DFT results

| Crystal | Space group | System | Functional | Calculated Eg (direct) [eV] |
|---|---|---|---|---|
| YAgPb2S4 | P2/m, No. 10 | on the lattice of YAgSn2S4 | RS-DDH | 1.830 |